1. short-circuited Mo(110)/HfO₂(001)/Mo(110) capacitor with a polar Pca2_1 film, 8 cation planes thick, bcc Mo strained to fit the film, abrupt single-domain model, polarization counted from cubic fluorite, with 1/2 O added for each outermost cation at its top interface, at the bottom electrode: PBEsol with a finer k-mesh on r2SCAN+rVV10 geometries (remark: the same calculation in r2SCAN+rVV10 missed its lab check; includes any change in the interface's bonding) change in the electron barrier on polarization switching (pointing away from the electrode minus toward it) -0.55 eV
2. SnO2 (P42/mnm), rutile-type structure, in tension along [110], other stresses relaxed: r²SCAN (remark: past the first instability in r2SCAN) shortest Sn-O distance (among the unstrained crystal's neighbours, at the highest stress) 2.02 Å, longest Sn-O distance (among the unstrained crystal's neighbours, at the highest stress) 2.47 Å
3. reaction Hf(MeCp)* → Hf* + (MeCp)* on Hf/N-terminated HfN(100): rev-vdW-DF2 (remark: DFT didn't follow the whole path) Hf-C distance in the transition state (breaking bond) 3.24 Å, magnitude of the transition state's imaginary frequency (rigid slab) 56 cm-1, net Bader charge on the adsorbate in the transition state -0.48 e, zero-point correction to the forward barrier -0.08 eV
4. amorphous indium gallium zinc oxide with an atomic ratio of In:Ga:Zn = 2:3:1, O atom (bonded to 1 In and 2 Ga; 2.79 Å from the defect) at interstitial H (charge +1; as a hydroxyl; nearest metals Ga at 2.5 Å, In at 2.6 Å, In at 2.8 Å, In at 2.8 Å and In at 3.1 Å): r²SCAN (remark: not checked against measurements; a learned potential made the glass; without the cell's charged background, about 0.2 eV higher per unit of positive charge; with the core hole its sign may differ) initial-state O 1s binding-energy shift (relative to its element's mean in the defect-free film) -0.32 eV, initial-state O 1s binding-energy shift (relative to the same atom without the defect) -0.42 eV
5. pristine Rh(111) slab, band of the umbrella of CH3 bonded to In (2 modes per cell) at the reacting site after the step InMe3 → InMe2* + Me*, cell area 1.0 nm²: PBEsol (remark: such values missed their lab check in r2SCAN+rVV10; the product may have lower forms) harmonic wavenumber (intensity-weighted mean) 1072 cm-1
6. reaction Ru(C6H6)(chd)* + O* → Ru(cyclo[CH2CHCHCHCHCH])(C6H6)* + OH* on Ru(10-11), chd: 1,3-cyclohexadiene: harmonic transition-state theory on r2SCAN+rVV10//rev-vdW-DF2 (remark: the same calculation in rev-vdW-DF2 missed its lab check on barriers) log10 of the forward rate constant in s⁻¹ (200 °C, per site at unit coverages) -9.1, log10 of the forward rate constant in s⁻¹ (300 °C, per site at unit coverages) -5.1, log10 of the forward rate constant in s⁻¹ (400 °C, per site at unit coverages) -2.3
7. GaSb, manganese at an interstitial site (Mnᵢ): r2SCAN+rVV10 (remark: this charge state isn't settled) distance from the Mn atom to its nearest neighbour, Ga (charge +2) 2.66 Å, distance from the Mn atom to its nearest neighbour, Ga (charge +1) 2.59 Å
8. amorphous indium gallium zinc oxide with an atomic ratio of In:Ga:Zn = 2:1:2, O atom (bonded to 3 In and 1 Zn; 3.31 Å from the defect) at an O vacancy holding one H (charge -1; as H on metal; the missing O was bonded to 1 Ga and 3 Zn; nearest metals Zn at 1.7 Å, Ga at 2.1 Å, Zn at 2.5 Å, Zn at 2.8 Å and In at 2.8 Å): r²SCAN (remark: such values missed their lab check; a learned potential made the glass; it may ionize in a larger cell; metals trap two of the electrons, and in HSE06 such forms are almost never as stable as charge +1) quadrupole coupling C_Q of ¹⁷O -2.61 MHz, field-gradient asymmetry η 0.64